Co6 Cr3 Ga1 In2 in Immm; HSE; net magnetization: 1.82 μ_B/atom
Ge2 Hf1 O8 Zr1 in I-4m2, ε_biax = -3% in the (100) plane; HSE; theoretical E_g: 6.74 eV
Co1 Sn2 in I4/mcm; HSE (remark: without LO-TO splitting); highest Γ-point phonon frequency: 235 cm^-1
Pt2 Sn1 Y1 in Fm-3m; PET-MAD-S 1.6 (machine-learned potential); formation energy per atom: -0.93 eV atom⁻¹
Ir1 Pt1 Ru1 V1 in Pmmm; GGA-PBEsol (remark: without LO-TO splitting); highest Γ-point phonon frequency: 229 cm^-1
Ti2PdSi2 in Immm; PET-OMAD-S (machine-learned potential); formation energy per atom: -0.82 eV atom⁻¹
Bi1 H1 Mg1 Ra1 in P3m1; r²SCAN; min. optical phonon freq. at Γ (imag. as negative): 66.15 cm^-1
Ag1 Ni2 Pd1 Ti8 in I4/mmm; HSE03; electronic density of states near the Fermi level (within about 0.4 eV): 0.564 states/eV per atom